Within MS-PBEl, CeCu2Si2(100) surface [No. 139] (film 4.0 angstroms in thickness) is found to have a work function of 3.7 eV.
D019 MoIr3(0001) surface (film 8.7 angstroms in thickness) was studied in PBEsol, where its work function equals 5.4 eV.
A neutral Na vacancy in a sheet of NaTaOCl4 (supercell of 28 atoms) was studied in LDA (remark: doubtful), where its work function equals 8.0 eV.
Within LDA, YCuSi(11-20) surface [No. 194] (film 6.1 angstroms in thickness) is found to have a work function of 4.3 eV.
The (001) surface of NiSbTe [P213] (12.5 Å film) was studied in r²SCAN, where its work function equals 4.6 eV.
Within r²SCAN+D3(BJ), a two-dimensional crystal of HfZrNbS6 [No. 149] (1-layer slab) is found to have a work function of 5.5 eV.
Within rev-vdW-DF2, a thin (11-20)-oriented layer of CaCu2Al (film thickness ~10 Å) is found to have a work function of 4.0 eV.
A thin (001)-oriented layer of BaY3Ru (roughly 13 angstroms thick, using the ordered phase's crystallographic axes, outermost barium atoms replaced by strontium) was studied in HSE06 (remark: doubtful), where its work function equals 2.9 eV.
Within r²SCAN, TaNb2W3(110) surface [No. 123] (film 6.8 angstroms in thickness) is found to have a work function of 4.7 eV.
Nb2WMo6(110) surface [No. 12] (film 8.4 angstroms in thickness) was studied in r²SCAN, where its work function equals 4.0 eV.
Within PBEsol, Hf2Au8Zn(001) surface [No. 71] (film 12.7 angstroms in thickness) is found to have a work function of 4.3 eV.
The (100) surface of Sc2Co2Zn [Immm] (9.8 Å film) was studied in r²SCAN, where its work function equals 3.9 eV.